First-principles data

Q: What does LAK on r2SCAN geometries give for a Zn atom (bonded to 4 O at 1.94 to 2.02 Å) in low-density a-InGaZnO4 model with ρ = 5.24 g·cm⁻³ (melt-quench model no. 2, without defects) (remark: such values missed their lab check; a learned potential made the glass)?
A: The ⁶⁷Zn quadrupolar coupling constant C_Q is 54.9 MHz.